Calculations on iridium incorporated on the titanium sublattice (Ir(Ti)) in ilmenite-type TiZnO3 (doped with 25% iridium) with GGA-PBEsol yield a total spin magnetic moment of the cell of 1 μB and a maximum spin magnetic moment on a single atom of 0.474 μB.

With mBJ, we obtain for a neutral tin-site vacancy (V(Sn)) (site 2 of 2) in ordered Sn1.5Si1.5N4 (space group C2) (calculated in a cell of 28 atoms) a total spin magnetic moment of the cell of 4 μB and a maximum spin magnetic moment on a single atom of 0.604 μB.

With LDA, we obtain for lead incorporated on the gallium sublattice (Pb(Ga)) (site 3 of 8) in ordered GaTe0.5Se0.375S0.125 (space group P1) (on 1 of 16 sublattice sites) (remark: doubtful: the moment doesn't fit the electron count, so bands are partly filled on this k-mesh) a total spin magnetic moment of the cell of 0.556 μB and a maximum spin magnetic moment on a single atom of 0.146 μB.

Calculations on cobalt incorporated on the vanadium sublattice (Co(V)) in VSe (space group Cmcm) (on 1 of 16 sublattice sites) with GGA-PBEsol (remark: doubtful) yield a total spin magnetic moment of the cell of 0.140 μB and a maximum spin magnetic moment on a single atom of 2.087 μB.

Calculations on a neutral Ni vacancy in LaScNiS3 (space group P21/m) (24-atom cell) with GGA-PBEsol (remark: doubtful) yield a total spin magnetic moment of the cell of 0.294 μB and a maximum spin magnetic moment on a single atom of 0.091 μB.

With DD-r2SCANH, we obtain for a neutral calcium-site vacancy (V(Ca)) in PbFCl-type CaHCl (space group P4/nmm) (calculated in a cell of 48 atoms) a total spin magnetic moment of the cell of 2 μB.

With SCAN+rVV10, we obtain for phosphorus incorporated on the sulfur sublattice (P(S)) in In2BaS2Se2 (space group Cccm) (on 1 of 8 sublattice sites) a total spin magnetic moment of the cell of 1 μB and a maximum spin magnetic moment on a single atom of 0.346 μB.

With PBEsol+SOC, we obtain for platinum incorporated on the sulfur sublattice (Pt(S)) in beta-SO3 (space group P2_1/c) (doped with 12.5% platinum) a total spin magnetic moment of the cell of 1.936 μB, a maximum spin magnetic moment on a single atom of 0.551 μB and a max. abs. orbital moment on a single atom of 0.030 μB.

Calculations on Bi substituting for Cd (next to 3 S and 1 Se) in MgCd3S3Se (space group P1) (1 in 12) with r²SCAN yield a total spin magnetic moment of the cell of 1 μB and a maximum spin magnetic moment on a single atom of 0.306 μB.

Calculations on zinc incorporated on the copper sublattice (Zn(Cu)) (site 2 of 2) in NiCu4Si2S7 (space group P1) (on 1 of 8 sublattice sites) with HSE yield a total spin magnetic moment of the cell of 3 μB and a maximum spin magnetic moment on a single atom of 1.459 μB.

With LDA, we obtain for Ca substituting for K in K2Na3AuO4 (space group C2/m) (1 in 6) (remark: doubtful: the moment doesn't fit the electron count, so bands are partly filled on this k-mesh) a total spin magnetic moment of the cell of 0.540 μB and a maximum spin magnetic moment on a single atom of 0.099 μB.

With SOGGA, we obtain for cesium incorporated on the barium sublattice (Cs(Ba)) (site 1 of 2) in TiBaO3 (space group C222_1) (on 1 of 6 sublattice sites) a total spin magnetic moment of the cell of 1 μB and a maximum spin magnetic moment on a single atom of 0.462 μB.

Calculations on chlorine incorporated on the fluorine sublattice (Cl(F)) (5-fold site) in MnRbFrF5 (space group Pmmm) (on 1 of 20 sublattice sites) with GGA-PBEsol yield a total spin magnetic moment of the cell of 0.000 μB and a maximum spin magnetic moment on a single atom of 3.274 μB.

With GGA-PBEsol, we obtain for a neutral magnesium-site vacancy (V(Mg)) in MgLiKO2 (space group C2/m) (calculated in a cell of 30 atoms) a total spin magnetic moment of the cell of 2 μB and a maximum spin magnetic moment on a single atom of 0.430 μB.

Calculations on nitrogen incorporated on the oxygen sublattice (N(O)) (3-fold site) in Ni4MgO8 (space group R-3m) (doped with 12.5% nitrogen) with vdW-DF-cx yield a total spin magnetic moment of the cell of 1 μB and a maximum spin magnetic moment on a single atom of 0.796 μB.

With r²SCAN, we obtain for a neutral yttrium-site vacancy (V(Y)) in LuYLa2O6 (space group P2_1/c) (calculated in a cell of 40 atoms) a total spin magnetic moment of the cell of 3 μB and a maximum spin magnetic moment on a single atom of 0.390 μB.